DFT results

With DFT (PBEsol), we obtain for BaTi2SnS6 (P4/mmm) a crystal density of 4.303 g/cc, an average nearest-neighbour interatomic distance of 2.543 angstrom, an a of 4.728 angstrom, a c of 9.393 angstrom and a ⟨d_NN⟩ (Ba site, 12-fold coordination) of 3.378 angstrom.
With DFT (PBEsol), we obtain for ordered Hg0.5Zn0.5S0.5Se0.5 (P3m1) a cell volume per atom of 24 Å³/atom.
With PET-MAD-S 1.6 (machine-learned potential), we obtain for ordered GeSn1.5Si0.5N4 (Pm) (+0.75% biaxial strain in the (100) plane) a cell volume per atom of 14 Å³/atom.
Calculations on TaPO5 (C2/c) with LAK yield a m_e* of 0.91 m₀.